ordered Zn0.5Cd0.5O (space group No. 187) by HSE (remark: doubtful: the cell and its end members may not have kept one structure) → energy of mixing from CdO and ZnO in the P63/mmc structure 121.1 meV/atom